{"formula": "a 2-atom Sn cluster on Si(100)-(2×1), with one H on each dimer atom", "case": "lowest form found, unreacted with the surface", "xc": "r²SCAN+rVV10", "remark": "this method missed its lab check; the intact adatom is only metastable; rests on an intact structure that is metastable against reacting with the surface; the flat form isn't level", "binding energy per atom against isolated adatoms (positive if bound) [eV]": 0.89, "energy to detach one atom as an isolated adatom [eV]": 1.77}
{"formula": "cluster of 4 manganese atoms on a silanized, (101)-oriented α-cristobalite SiO2 substrate with 2.4 trimethylsilyloxy and 2.4 OH groups per square nanometre", "case": "most stable configuration found, no reaction with the surface", "xc": "PBEsol", "remark": "the same calculation in r2SCAN+rVV10 missed its lab check; an atom lies within the surface; may include a change of the surface itself; includes the cost of raising sunken adatoms to the surface; rests on an intact structure that is metastable against reacting with the surface; a cluster changed between flat and heaped in this method; the flat form may be barely stable, or a saddle; its magnetic state differs between methods; the flat form isn't level", "binding energy per atom against isolated adatoms (positive if bound) [eV]": 1.15, "energy to detach one atom as an isolated adatom [eV]": 1.90}